RPBE on rescaled PBEsol geometries predicts that triangular 15-atom Co islands on the (0001) surface of Co [P63/mmc] (unreconstructed, one layer high on the crystal's own sites, 6×6 cell, one bounded by A steps (square microfacets) and one by B steps (triangular microfacets)) (remark: not checked against measurements; includes the corners and the periodic images) has an island energy difference ΔE (A-type minus B-type steps) of 609 meV and an excess energy of the island bounded by A steps over that bounded by B steps, per atomic spacing of total edge length of 37.1 meV.